First-principles data

[r2SCAN meta-GGA] IrPtP (#216): formation energy = -0.35 eV/atom